Task: estimate the r2SCAN result for Ba2Mg6AgAl [R-3m].
Answer: reflectance (450 nm) 66 %, reflectance (550 nm) 65 %, reflectance (633 nm) 65 % and reflectance (650 nm) 64 %

Q: What does r2SCAN give for Sr2Pt4In3Bi [P-4m2]?
A: The reflectance (450 nm) is 51 %, the reflectance (550 nm) is 64 %, the reflectance (633 nm) is 69 % and the reflectance (650 nm) is 70 %.

Task: estimate the r2SCAN result for Sc3HfAs4 [Cmmm].
Answer: reflectance (450 nm) 42 %, reflectance (550 nm) 40 %, reflectance (633 nm) 37 % and reflectance (650 nm) 37 %

Task: estimate the r2SCAN result for Ca2GaGe [P2_1/m].
Answer: reflectance (450 nm) 43 %, reflectance (550 nm) 45 %, reflectance (633 nm) 43 % and reflectance (650 nm) 43 %

Task: estimate the r2SCAN result for Sc2PtSi [Amm2].
Answer: reflectance (450 nm) 40 %, reflectance (550 nm) 55 %, reflectance (633 nm) 55 % and reflectance (650 nm) 56 %

Q: What does r2SCAN give for SrNbIr2Al [I-4m2]?
A: The reflectance (450 nm) is 45 %, the reflectance (550 nm) is 47 %, the reflectance (633 nm) is 49 % and the reflectance (650 nm) is 47 %.

Task: estimate the r2SCAN result for TiFePd2 [P4/mmm].
Answer: reflectance (450 nm) 63 %, reflectance (550 nm) 62 %, reflectance (633 nm) 59 % and reflectance (650 nm) 59 %

Q: What does r2SCAN give for Sr2AuZn7 [P-4m2]?
A: The reflectance (450 nm) is 70 %, the reflectance (550 nm) is 73 %, the reflectance (633 nm) is 76 % and the reflectance (650 nm) is 76 %.

Task: estimate the r2SCAN result for La8PtZn2 [C2/m].
Answer: reflectance (450 nm) 65 %, reflectance (550 nm) 68 %, reflectance (633 nm) 67 % and reflectance (650 nm) 67 %

Q: What does r2SCAN give for Pd8Zn3As2 [Cmmm]?
A: The reflectance (450 nm) is 51 %, the reflectance (550 nm) is 54 %, the reflectance (633 nm) is 59 % and the reflectance (650 nm) is 60 %.

Task: estimate the r2SCAN result for HfRhCuGa [F-43m].
Answer: reflectance (450 nm) 45 %, reflectance (550 nm) 34 %, reflectance (633 nm) 43 % and reflectance (650 nm) 45 %

Task: estimate the r2SCAN result for MnFe2Ir [P4/mmm].
Answer: reflectance (450 nm) 66 %, reflectance (550 nm) 66 %, reflectance (633 nm) 66 % and reflectance (650 nm) 65 %